Computed values

a (0001)-oriented hcp cadmium surface (10.6 Å thick film) was studied in SCAN (remark: doubtful: the k-mesh, or the interpolation on it, may be too coarse), where its density of states within about 0.2 eV of the Fermi level equals 0.223 states/eV per atom.